compound & symmetry & method & heat of formation [eV per atom] & lab value \\
\hline
LiMgAlH6 & P2 & r2SCAN meta-GGA & -0.2 & LiMgAlH6 (P321): formation enthalpy -186.4 kJ/mol \\
TmMnGe & P4/nmm, no. 129 & r2SCAN meta-GGA & -0.7 & - \\
Bi2Cu7S7 & Cm, no. 8 & r2SCAN meta-GGA & -0.3 & - \\
ScZrGe2 & Pmmn, no. 59 & r2SCAN meta-GGA & -0.9 & - \\